ωB97X-D3(BJ) predicts that the gas-phase oxidative addition Ir(C2H4)Cp + H2 → IrH2(C2H4)Cp has a first reactant's Hirshfeld charge on iridium of 0.16 e, a H–H distance of the second reactant's reacting bond of 0.76 Å and a H-H Mayer bond order (reacting bond, second reactant) of 1.00.